First-principles data

- rhombohedral Ru2Ni2Cu3 (11-20) (R3m), 6.4 Å thick layer: hybrid DFT (HSE06) net spin moment 0.60 μB/atom
- monoclinic Sn4S3Se4Te (Pm), neutral vacancy on the sulfur sublattice (site 3 of 3), 24-atom simulation cell: rVV10 density of states within about 0.4 eV of the Fermi energy 0.247 states/eV per atom
- Al3PAs2 (Imm2), Ti substituting for Al (next to 2 As and 2 P), 1 in 15: SCAN net μ_spin per cell 1 μB, largest on-site spin moment 0.861 μB
- Rb2MnCu2Te4, film with its surfaces parallel to the (110) planes, about 8 Å thick, orientation given in the ordered crystal's axes, with sulfur in place of the outermost tellurium: SOGGA largest on-site spin moment 3.021 μB
- CaPt2GaSi (P4/nmm), (100) surface, 8.3 Å film: DFT (PBEsol) surface energy per unit area 1.17 J/m²
- monoclinic Hf8Ni4As3P (Cm): optB88-vdW (remark: doubtful: it includes the strain energy of another functional's geometry) ΔH_mix relative to Hf2NiP (P21/m) and Hf2NiAs (P21/m) 2.158 meV/atom
- rhombohedral NaBiHf2O6 (R3), neutral hydrogen interstitial, pure-element reservoirs, 40-atom supercell: SevenNet-l3i5 (machine-learned potential) formation enthalpy 0.90 eV
- monoclinic strontium monofluorophosphate (P21/c): hybrid DFT (HSE06) calculated Eg (direct) 7.455 eV
- hexagonal FrPbCO3F (P-6m2): DFT (LDA) (remark: doubtful) mh* (harmonic average over directions) 0.961 m0
- trigonal Ti2CoNi2Si4 (P-3m1): hybrid DFT (HSE06) density of states within about 0.4 eV of the Fermi energy 0.428 states/eV per atom
- monoclinic Mg8In3 (C2/m): PET-OMat-S (machine-learned potential) B0 38 GPa
- tetragonal Ba4Sr5Ir (I4/mmm), neutral native strontium interstitial, 30-atom simulation cell: r2SCAN+SOC density of states within about 0.4 eV of the Fermi energy 1.111 states/eV per atom